Computed values

## a Si dangling bond (backed by three O) near the interface of SiO2 on Si(001) (model 2), 2.6 Å into the amorphous SiO2 from interface 1, Fermi level at the VBM of Si, against H2 molecules
r²SCAN results
remark: one site in one model; its depth differs with its charge; not checked against measurements
defect formation energy from the H-passivated site, charge state +1: 2.27 eV

## a Si dangling bond (backed by three Si) near the interface of La-doped HfO2/SiO2 on Si(001), 0.7 Å into the Si from interface 1, the upper (001) face of Si against SiO2, Fermi level at the VBM of Si, against H2 molecules
r²SCAN results
remark: one site in one model; not checked against measurements
defect formation energy from the H-passivated site, charge state +1: 1.14 eV
defect formation energy from the H-passivated site, charge state 0: 1.02 eV
defect formation energy from the H-passivated site, charge state -1: 1.64 eV

## C dangling bond back-bonded to three Si atoms near the SiO2/4H-SiC(1-100) interface, 1.4 Å into the 4H-SiC from interface 2, Fermi level at the VBM of 4H-SiC, against H2 molecules
r²SCAN results
remark: one site in one model; not checked against measurements
defect formation energy from the H-passivated site, charge state 0: 2.04 eV
defect formation energy from the H-passivated site, charge state -1: 3.36 eV

## As DB [one Al, one Ga, one In back-bonded] near the Al2O3/As-terminated In0.5Ga0.5As(001) interface, 0.8 Å into the In0.5Ga0.5As from interface 2, the lower As-terminated (001) face of In0.5Ga0.5As against Al2O3, Fermi level at the VBM of In0.5Ga0.5As, against H2 molecules
HISS results
remark: one site in one model; the carrier is trapped on other atoms nearby; not checked against measurements
defect formation energy from the H-passivated site, charge state 0: 0.48 eV

## a Si dangling bond (backed by two O and one Si) near the interface of SiO2 on Si0.75Ge0.25(110) strained to Si, 1.4 Å into the amorphous SiO2 from interface 1, Fermi level at the VBM of Si0.75Ge0.25, against H2 molecules
r²SCAN results
remark: one site in one model; not checked against measurements
defect formation energy from the H-passivated site, charge state +1: 1.44 eV
defect formation energy from the H-passivated site, charge state 0: 1.48 eV
defect formation energy from the H-passivated site, charge state -1: 2.45 eV